harmonic transition-state theory on RPBE//rev-vdW-DF2 run on the reaction CO2* → CO* + O* on Mo(110) precovered with 10.7 O per nm², 1.12 nm² cell (remark: the layer has a lower arrangement that the search missed; the reactant is unbound in this method, so this means little) finished: log10(k_1/s⁻¹), forward step, T = 200 °C = 10.7, log10(k_1/s⁻¹), forward step, T = 300 °C = 11.1, log10(k_1/s⁻¹), forward step, T = 400 °C = 11.4
harmonic transition-state theory on rev-vdW-DF2 run on the reaction CH3C(C)C(C)CH* → CH3CC* + CHCC* on Ru(10-11) (remark: this method missed its lab check on barriers) finished: log10(k_1/s⁻¹), forward step, T = 200 °C = 5.1, log10(k_1/s⁻¹), forward step, T = 300 °C = 6.6, log10(k_1/s⁻¹), forward step, T = 400 °C = 7.6, log10 of the site-normalized backward rate constant in s⁻¹ at unit coverages, 300 °C = 2.1
harmonic transition-state theory on optB88-vdW//rev-vdW-DF2 run on reaction cod* + O* → cyclo[CH2CH2CHCHCH2CHCHCH]* + OH* on Rh(111), cod: 1,5-cyclooctadiene (remark: the same calculation in rev-vdW-DF2 missed its lab check on barriers) finished: log₁₀(k_1/s⁻¹), forward step, per site with θ = 1 for each adsorbed reactant, T = 200 °C = 2.6, log₁₀(k_1/s⁻¹), forward step, per site with θ = 1 for each adsorbed reactant, T = 300 °C = 4.4, log₁₀(k_1/s⁻¹), forward step, per site with θ = 1 for each adsorbed reactant, T = 400 °C = 5.8, log10 of the site-normalized backward rate constant in s⁻¹ at unit coverages, 300 °C = 1.4
harmonic transition-state theory on optB88-vdW//rev-vdW-DF2 run on the reaction AlH(CH3)2Br* → Al(CH3)2Br* + H* on Al-terminated Al3Ta(110) (remark: the same calculation in rev-vdW-DF2 missed its lab check on barriers) finished: log10(k_1/s⁻¹), forward step, T = 200 °C = 6.1, log10(k_1/s⁻¹), forward step, T = 300 °C = 7.1, log10(k_1/s⁻¹), forward step, T = 400 °C = 7.7, log10 of the site-normalized backward rate constant in s⁻¹ at unit coverages, 300 °C = 9.3
harmonic transition-state theory on RPBE//rev-vdW-DF2 run on the reaction acac* → CH3C(CH)O* + CH3CO* on Ir(111), acac: acetylacetonate finished: log10(k_1/s⁻¹), forward step, T = 200 °C = 9.5, log10(k_1/s⁻¹), forward step, T = 300 °C = 10.1, log10(k_1/s⁻¹), forward step, T = 400 °C = 10.5, log10 of the site-normalized backward rate constant in s⁻¹ at unit coverages, 300 °C = 0.3
harmonic transition-state theory on rev-vdW-DF2 run on cleavage of chlorine from surface-bound SiCl2, with SiCl and Cl both staying adsorbed, on tetragonal WSi2(112) terminated by silicon (remark: this method missed its lab check on barriers) finished: log10(k_1/s⁻¹), forward step, T = 200 °C = 9.4, log10(k_1/s⁻¹), forward step, T = 300 °C = 10.0, log10(k_1/s⁻¹), forward step, T = 400 °C = 10.4, log10 of the site-normalized backward rate constant in s⁻¹ at unit coverages, 300 °C = 7.6, log10 of the reactive uptake coefficient per gas-surface collision at T = 300 °C = 0.0
harmonic transition-state theory on rev-vdW-DF2 run on reaction AlI* → Al* + I* on Al/Ni-terminated NiAl(110) precovered with 3.2 I per nm², 0.94 nm² cell (remark: this method missed its lab check on clean surfaces' barriers; the barrier may be too high, as the path starts above the reactants' lowest state; an earlier saddle may be higher) finished: log10(k_1/s⁻¹), forward step, T = 200 °C = -0.6, log10(k_1/s⁻¹), forward step, T = 300 °C = 1.8, log10(k_1/s⁻¹), forward step, T = 400 °C = 3.5, log10 of the site-normalized backward rate constant in s⁻¹ at unit coverages, 300 °C = 6.4
harmonic transition-state theory on optB88-vdW//rev-vdW-DF2 run on the reaction TaCp(CO)4* → Ta(cyclo[CCHCHCHCH])(CO)4* + H* on Si-terminated TaSi2(10-12) (remark: the same calculation in rev-vdW-DF2 missed its lab check on barriers; the surface itself rearranges) finished: log10(k_1/s⁻¹), forward step, T = 200 °C = 3.1, log10(k_1/s⁻¹), forward step, T = 300 °C = 4.9, log10(k_1/s⁻¹), forward step, T = 400 °C = 6.1, log10 of the site-normalized backward rate constant in s⁻¹ at unit coverages, 300 °C = 1.2, log10 of the reactive uptake coefficient per gas-surface collision at T = 300 °C = -4.6
harmonic transition-state theory on rev-vdW-DF2 run on bond scission in adsorbed SiCl3 yielding SiCl2* + Cl* on the Ni/Si termination of NiSi(010) (Miller indices for b < a < c) (remark: this method missed its lab check on barriers) finished: log10(k_1/s⁻¹), forward step, T = 200 °C = 11.0, log10(k_1/s⁻¹), forward step, T = 300 °C = 11.2, log10(k_1/s⁻¹), forward step, T = 400 °C = 11.3, log10 of the site-normalized backward rate constant in s⁻¹ at unit coverages, 300 °C = 5.0
harmonic transition-state theory on r2SCAN+rVV10//rev-vdW-DF2 run on the reaction SiCl2F2* → SiCl2F* + F* on Si-terminated PtSi(011) (axes b < a < c) (remark: the same calculation in rev-vdW-DF2 missed its lab check on barriers) finished: log10(k_1/s⁻¹), forward step, T = 200 °C = 3.7, log10(k_1/s⁻¹), forward step, T = 300 °C = 5.2, log10(k_1/s⁻¹), forward step, T = 400 °C = 6.3, log10 of the site-normalized backward rate constant in s⁻¹ at unit coverages, 300 °C = -6.8, log10 of the reactive uptake coefficient per gas-surface collision at T = 300 °C = -7.9
harmonic transition-state theory on optB88-vdW//rev-vdW-DF2 run on the reaction Si2H6* + Cl* → SiH3SiH2* + HCl* on Si-terminated MnP-type RhSi(011) (axes b < a < c) (remark: the same calculation in rev-vdW-DF2 missed its lab check on barriers; a lower minimum lies just before the saddle; further bonds break past the saddle) finished: log₁₀(k_1/s⁻¹), forward step, per site with θ = 1 for each adsorbed reactant, T = 200 °C = 0.8, log₁₀(k_1/s⁻¹), forward step, per site with θ = 1 for each adsorbed reactant, T = 300 °C = 3.0, log₁₀(k_1/s⁻¹), forward step, per site with θ = 1 for each adsorbed reactant, T = 400 °C = 4.5
harmonic transition-state theory on optB88-vdW//rev-vdW-DF2 run on reaction TiCp(NH)Cl3* → TiCpCl3* + NH* on N/Ti-terminated TiN(100) (remark: the same calculation in rev-vdW-DF2 missed its lab check on barriers) finished: log10(k_1/s⁻¹), forward step, T = 200 °C = -9.1, log10(k_1/s⁻¹), forward step, T = 300 °C = -5.0, log10(k_1/s⁻¹), forward step, T = 400 °C = -2.1, log10 of the site-normalized backward rate constant in s⁻¹ at unit coverages, 300 °C = 7.1
harmonic transition-state theory on optB88-vdW//rev-vdW-DF2 run on reaction TiCpCl3* → TiCpCl2* + Cl* on Si-terminated TiSi(210) (axes b < c < a) (remark: the same calculation in rev-vdW-DF2 missed its lab check on barriers) finished: log10(k_1/s⁻¹), forward step, T = 200 °C = 11.5, log10(k_1/s⁻¹), forward step, T = 300 °C = 11.7, log10(k_1/s⁻¹), forward step, T = 400 °C = 11.9, log10 of the site-normalized backward rate constant in s⁻¹ at unit coverages, 300 °C = 7.4, log10 of the reactive uptake coefficient per gas-surface collision at T = 300 °C = 0.0
harmonic transition-state theory on RPBE//rev-vdW-DF2 run on cyclo[CH2CH2CHCHCH]* dissociation to CpH* and H* over Al/Sc-terminated Al3Sc(111) finished: log10(k_1/s⁻¹), forward step, T = 200 °C = 7.2, log10(k_1/s⁻¹), forward step, T = 300 °C = 8.1, log10(k_1/s⁻¹), forward step, T = 400 °C = 8.7, log10 of the site-normalized backward rate constant in s⁻¹ at unit coverages, 300 °C = 7.6
harmonic transition-state theory on rev-vdW-DF2 run on reaction Ti(CH3NCH2)(N(CH3)2)Cl2* → Ti(N(CH3)2)Cl2* + CH3NCH2* on Si-terminated C54-TiSi2(111) (remark: this method missed its lab check on barriers; only an estimate, as no saddle converged) finished: log10(k_1/s⁻¹), forward step, T = 200 °C = 4.9, log10(k_1/s⁻¹), forward step, T = 300 °C = 6.5, log10(k_1/s⁻¹), forward step, T = 400 °C = 7.6, log10 of the site-normalized backward rate constant in s⁻¹ at unit coverages, 300 °C = 1.9
harmonic transition-state theory on RPBE//rev-vdW-DF2 run on reaction Mo(CO)6* → Mo(CO)5* + CO* on Si-terminated tetragonal MoSi2(112) precovered with 15.7 Si per nm², 1.65 nm² cell (remark: the surface itself rearranges; the layer rearranges into a lower form than its reference; the barrier may be far too high, as the path may not begin at the reactant's lowest pose; the search may have missed a lower arrangement of the layer; the layer is metastable; the barrier may be far too high, as the top wasn't joined to the reactant; no saddle, as the path falls straight to the products) finished: log10(k_1/s⁻¹), forward step, T = 200 °C = 2.5, log10(k_1/s⁻¹), forward step, T = 300 °C = 4.2, log10(k_1/s⁻¹), forward step, T = 400 °C = 5.3, log10 of the site-normalized backward rate constant in s⁻¹ at unit coverages, 300 °C = 7.4
harmonic transition-state theory on r2SCAN+rVV10//rev-vdW-DF2 run on surface reaction Mo(OH)Cl4* + H* → MoCl4* + H2O* on the Si-terminated Mo3Si(110) surface (remark: the same calculation in rev-vdW-DF2 missed its lab check on barriers; only an estimate, as no saddle converged; further bonds break past the saddle) finished: log₁₀(k_1/s⁻¹), forward step, per site with θ = 1 for each adsorbed reactant, T = 200 °C = -1.3, log₁₀(k_1/s⁻¹), forward step, per site with θ = 1 for each adsorbed reactant, T = 300 °C = 1.4, log₁₀(k_1/s⁻¹), forward step, per site with θ = 1 for each adsorbed reactant, T = 400 °C = 3.2, log10 of the site-normalized backward rate constant in s⁻¹ at unit coverages, 300 °C = 4.3
harmonic transition-state theory on r2SCAN+rVV10//rev-vdW-DF2 run on the reaction Mo(NH2)(HI)I* → Mo(NH2)I* + HI* on Mo/N-terminated β-Mo2N(001) (remark: the same calculation in rev-vdW-DF2 missed its lab check on barriers) finished: log10(k_1/s⁻¹), forward step, T = 200 °C = 9.1, log10(k_1/s⁻¹), forward step, T = 300 °C = 9.7, log10(k_1/s⁻¹), forward step, T = 400 °C = 10.2
harmonic transition-state theory on rev-vdW-DF2 run on elementary step P(CH3)3* → P(CH3)2* + CH3* on θ-CuAl2(001) with Al termination (remark: this method missed its lab check on barriers) finished: log10(k_1/s⁻¹), forward step, T = 200 °C = -3.1, log10(k_1/s⁻¹), forward step, T = 300 °C = -0.2, log10(k_1/s⁻¹), forward step, T = 400 °C = 1.8, log10 of the site-normalized backward rate constant in s⁻¹ at unit coverages, 300 °C = -3.1, log10 of the reactive uptake coefficient per gas-surface collision at T = 300 °C = -6.6